Simulation summary

- Br₃CsNaTl (P2₁/m): r2SCAN+rVV10 mh* along b 1.8 m₀, hole mass along the a-axis 3.9 m₀, effective hole mass along the ab-plane normal 15 m₀
- Dion–Jacobson layered perovskite CsLaO₇Ta₂: r2SCAN shifted to the HSE06 gap absorption threshold for vertical transitions at α = 1 μm⁻¹ 4.92 eV, calculated optical absorption onset relative to Eg 1.09 eV, absorption threshold for vertical transitions at α = 10 μm⁻¹ 5.76 eV, 589 nm absorption coefficient due to k-conserving transitions 0.00 per μm, ideal solar cell efficiency for a 0.5 μm thick absorber with direct absorption only 0.0 %